Calculated properties

At the LAK on r2SCAN geometries level, an O atom (bonded to 3 In; 2.63 Å from the defect) at an O vacancy with one H 2.1 Å away (charge -1; as H on metal; the missing O was bonded to 3 In and 1 Zn; the metals nearest to the vacant site are Zn at 1.7 Å, In at 1.7 Å, In at 2.1 Å, In at 2.6 Å and Zn at 3.6 Å) in amorphous In-Ga-Zn oxide (In:Ga:Zn = 2:1:2) (remark: such values missed their lab check; a learned potential made the glass; it may ionize in a larger cell; metals trap two of the electrons, and in HSE06 such forms are almost never as stable as charge +1) shows a quadrupole coupling C_Q of ¹⁷O of 3.18 MHz.

At the PBEsol ΔSCF on r2SCAN geometries level, substitutional Sn paired with substitutional Mg in C (Fd-3m, No. 227) (charge -2, atom: C with 2 C at 1.42 Å, 1 Mg at 1.81 Å and 1 Sn at 2.04 Å, 1.7 Å from the defect) (remark: such values missed their lab check; one k-point can split like atoms by about 0.3 eV) shows a core-level C 1s binding-energy shift (relative to the perfect crystal) of -6.56 eV.

At the r2SCAN meta-GGA level, a Ga atom (bonded to 4 O; 3.42 Å from the defect) at an O vacancy holding one H (charge -1; as H on metal; the missing O was bonded to 2 Ga and 2 Zn; nearest metals Zn at 1.8 Å, Zn at 2.2 Å, Ga at 2.7 Å, Ga at 3.1 Å and Ga at 3.4 Å) in amorphous In-Ga-Zn oxide (In:Ga:Zn = 1:3:6) (remark: not checked against measurements; a learned potential made the glass; it may ionize in a larger cell; metals trap two of the electrons, and in HSE06 such forms are almost never as stable as charge +1; without the cell's charged background, about 0.2 eV higher per unit of positive charge; with the core hole its sign may differ) shows an initial-state Ga 1s binding-energy shift (relative to its element's mean in the defect-free film) of -0.21 eV and an initial-state Ga 1s binding-energy shift (relative to the same atom without the defect) of -0.24 eV.

At the r2SCAN ΔSCF on r2SCAN+rVV10 geometries level, an O atom (in O4Ru; bonded to Ru, and to C of the surface) of reacted RuO4 (turned into CH3O4Ru (with CH3 from the slab, on Si)) on α-cristobalite-type SiO2(101) with 4.9 CH3/nm² attached to surface silicon atoms (0.61 nm⁻² coverage) (remark: not checked against measurements; other products may be lower; less sure, as electrons probably drifted into a level that the hole pulls down) shows a core-level O 1s binding-energy shift (relative to O bonded to Ru in gaseous RuO4) of -1.68 eV and a final-state (screening) part of the O 1s shift (relative to O bonded to Ru in gaseous RuO4) of -0.58 eV.

At the r2SCAN meta-GGA level, an H atom (of a hydroxyl; nearest O at 0.975 and 2.15 Å; its O has Ga at 1.87 Å (which has 4 O), In at 2.20 Å (5 O)) at interstitial H (charge +1; as a hydroxyl; nearest metals Ga at 2.4 Å, In at 2.6 Å, Ga at 2.7 Å, Zn at 2.9 Å and Ga at 3.2 Å) in amorphous In-Ga-Zn oxide (In:Ga:Zn = 1:3:2) (remark: such values missed their lab check, which had only other elements; a learned potential made the glass) shows a quadrupole coupling C_Q of ²H of 0.265 MHz and a field-gradient asymmetry η of 0.06.

At the G0W0@ωB97X-D3(BJ)//ωB97X-D3(BJ) level, gaseous CrF (name: chromium monofluoride) (remark: not checked against measurements) shows a binding energy of occupied level 1 (counted from the highest, with levels of like energy grouped) of 8.0 eV, a binding energy of occupied level 2 (counted from the highest, with levels of like energy grouped) of 9.3 eV, a binding energy of occupied level 3 (counted from the highest, with levels of like energy grouped) of 9.6 eV, a binding energy of occupied level 4 (counted from the highest, with levels of like energy grouped) of 12.7 eV, a binding energy of occupied level 5 (counted from the highest, with levels of like energy grouped) of 13.3 eV and a binding energy of occupied level 6 (counted from the highest, with levels of like energy grouped) of 13.5 eV.

At the LAK on r2SCAN geometries level, an O atom (bonded to 3 In; to 4 In without the defect; 2.44 Å from the defect) at an O vacancy (charge +2; the missing O was bonded to 3 In; nearest metals In at 1.8 Å, In at 2.4 Å, In at 2.5 Å, In at 3.2 Å and In at 3.3 Å) in amorphous In-Ga-Zn oxide (In:Ga:Zn = 10:1:1) (remark: such values missed their lab check; a learned potential made the glass) shows a quadrupole coupling C_Q of ¹⁷O of 4.37 MHz.

At the DFT (PBEsol) level, the band of the bend of SH bonded to three Mo (the higher in wavenumber of 2 such; one mode per cell) at the reacting site after the step H2S → SH* + H* (H2S dissociates at a bond to H) on Mo(110), with half a layer of O in threefold hollows (2×1) (1.1 nm² cell) (remark: such values missed their lab check in r2SCAN+rVV10; the product may have lower forms) shows a harmonic wavenumber of 531 cm-1.